First-principles data

We ran our DFT code (r2SCAN) on MoS2 with 30% WS2, doped with 10^20.7 cm⁻³ Nb, grown at 800 °C with anion share 1 and 10^−4 bar of hydrogen, annealed at 675 °C (remark: hydrogen from H2 or its compound with the anion, whichever gives it the lower chemical potential; an upper limit) and found that its common logarithm of the compensating charge per cubic centimetre is 12.
When H|Si1Ge1|CH3 at −1% strain with 5×10¹² holes per cm² is calculated with VASP (PBE, rigid bands), the Stark-induced change in the band gap is -68 meV.